BH<sub>2</sub>F(ads) on Mo(321) by detailed balance with unit sticking on r²SCAN+rVV10//rev-vdW-DF2 (remark: the same calculation in rev-vdW-DF2 missed its lab check on binding energies) -> desorption rate constant at 200 °C, log10(k/s⁻¹) -6.8, desorption rate constant at 300 °C, log10(k/s⁻¹) -2.7, desorption rate constant at 400 °C, log10(k/s⁻¹) 0.1
SiBr<sub>3</sub>CH<sub>3</sub>(ads) on the mixed Mo–Si termination of tetragonal MoSi<sub>2</sub>(110) by detailed balance with unit sticking on optB88-vdW//rev-vdW-DF2 (remark: the same calculation in rev-vdW-DF2 missed its lab check on binding energies) -> desorption rate constant at 200 °C, log10(k/s⁻¹) -7.0, desorption rate constant at 300 °C, log10(k/s⁻¹) -2.8, desorption rate constant at 400 °C, log10(k/s⁻¹) 0.1